Calculated properties

Compound; Case; Theory; Remark; Energy (enthalpy) relative to Ab Bc stacking [meV per unit cell]; Interlayer spacing between the facing atomic planes [Å]; Electrostatic potential step (vacuum above minus below) [mV]
a parallel bilayer of BN with its upper layer shifted 1/6 of the cell's long diagonal from Ab Ab stacking; under a vertical pressure of 2 GPa, sites lettered from the bottom, anions in capitals, Ab Bc is at 1/3; r2SCAN+rVV10; not checked against measurements; 24.66; 3.275; 42.0